Computed values

[LAK] trigonal IrLi2I6 [P-31m] (remark: doubtful: the cells may be in different spin or electronic states, so their differences needn't come from the stated change): DOS within ~0.4 eV of E_F = 0.719 states/eV per atom